Calculated properties

formula, space group, method, result
MnSiO₃, Pbcn, r2SCAN+U, elastic tensor component C44 60.8 GPa; elastic tensor component C55 39.3 GPa; elastic tensor component C66 47.2 GPa
MoSrBa₂O₆, P2₁/c, r2SCAN, Sr NQCC (absolute value) 13.8 MHz; highest nuclear quadrupole resonance frequency of strontium 2.21 MHz; V_zz(Mo) 0.90 ×10²¹ V/m²; molybdenum electric field gradient (EFG) asymmetry parameter 0.81; Mo NQCC (absolute value) 0.479 MHz; highest nuclear quadrupole resonance frequency of molybdenum 0.131 MHz
antiperovskite PbNd₃N, Pm3̄m, r2SCAN+rVV10, ε_2^inter(0.5 eV) 24; ε_2^inter(0.75 eV) 3.3; ε_2^inter(1 eV) 22; ε_2^inter(1.25 eV) 27; ε_2^inter(1.5 eV) 21; ε_2^inter(2 eV) 14
C₅H₈N₆OS₂, P1̄, r2SCAN+rVV10, energy separation between the two highest valence bands 0.04 eV